DFT results

* T-La2CuO4 (I4/mmm): r2SCAN+rVV10 magnetic moment per atom 0.00 μB per atom